* Hf2ZrTaN4 (Pmm2): PBEsol density of electronic states g(E) within roughly 0.2 eV on either side of the Fermi level 0.342 states/eV per atom, GH 169.6 GPa, E_VRH 426.7 GPa, ν (Hill average) 0.258, vL (polycrystal) 6.405 km/s, vt (polycrystal) 3.657 km/s
* CsLi2TaS4 (I-42m, No. 121): HSE06 formation energy from the elements -1.3 eV/atom
* Ga2Sb4N3As3 (Pmm2, No. 25): optB88-vdW density of electronic states g(E) within roughly 0.4 eV on either side of the Fermi level 0.275 states/eV per atom
* MgTlAs (P4/nmm, No. 129): r2SCAN formation energy from the elements -0.4 eV/atom
* ZnGaNO (Pca21, No. 29): BLYP (remark: doubtful: it includes the strain energy of another functional's geometry) formation energy from the elements -1.1 eV/atom
* VIr2Rh (P4/mmm), +2% biaxial strain in the (110) plane, other dimensions held: BEEF-vdW density of electronic states g(E) within roughly 0.2 eV on either side of the Fermi level 0.621 states/eV per atom, Fermi velocity averaged over the Fermi surface 4.452 10⁵ m/s, energy difference ΔE with respect to the unstrained lattice 23.00 meV per atom, half-trace of the in-plane stress tensor (compression negative) 12.58 GPa
* GeInSbSe (P3m1), on the lattice of GeGaSbSe: rVV10 calculated band gap 0.0 eV
* TiZrGeSe6 (R3, No. 146): r2SCAN+rVV10 ρ 5.290 g/cm³, mean nearest-neighbour distance 2.579 Å, length of lattice vector a 6.371 Å, c-axis lattice parameter 18.36 Å, average of the 6 shortest interatomic distances from the Ge site 2.577 Å
* ordered CaSn0.5Ge0.5Se2 (P2/m, No. 10): HSE06 electron effective mass m* 0.23 mₑ
* PNO2Cl6 (C2/m, No. 12): HSE06+D3(BJ) calculated smallest direct gap 2.288 eV
* K3Ag3BiP (R3m): r2SCAN V/N 29 A^3/atom
* Al2NP (R3m): PBEsol GH 53.07 GPa, E_VRH 137.5 GPa, elastic stiffness constant C11 177.7 GPa, elastic stiffness constant C12 62.91 GPa, elastic stiffness constant C13 69.41 GPa, elastic stiffness constant C33 271.0 GPa